Calculated properties

r2SCAN meta-GGA run on initially clean Mo(110) with 4.8 Br atoms added per nm², recoil ejection of Br from the surface, kick along the outward normal to the Br atom, which has 3 Br-Mo bonds to the surface and is outermost, 0.84 nm² cell at 0 K finished: mean length of its Br-Mo bonds to the surface (before the kick) = 2.71 Å, Bader charge of the kicked Br (before the kick) = -0.53 e, mean Bader charge of the Mo bonded to it (before the kick) = 0.12 e